When SiCl(CH<sub>3</sub>)<sub>3</sub> on the (0001) surface of cobalt is calculated with rev-vdW-DF2, the shortest bond from adsorbate Cl to surface Co is 2.53 Å, the longest C-Si bond length within the adsorbate is 1.87 Å and the Si-Cl bond length within the adsorbate is 2.15 Å.
We ran rev-vdW-DF2 on SiCl<sub>3</sub>N(C(CH<sub>3</sub>)(NCH(CH<sub>3</sub>)<sub>2</sub>))(CH(CH<sub>3</sub>)<sub>2</sub>) on the Co/Si-terminated CoSi(100) surface (remark: a lower, chelated state may have been missed) and found that its shortest bond from adsorbate Cl to surface Co is 2.39 Å, its longest C-C bond length within the adsorbate is 1.53 Å, its longest C-N bond length within the adsorbate is 1.50 Å, its N-Si bond length within the adsorbate is 1.72 Å and its longest Si-Cl bond length within the adsorbate is 2.09 Å.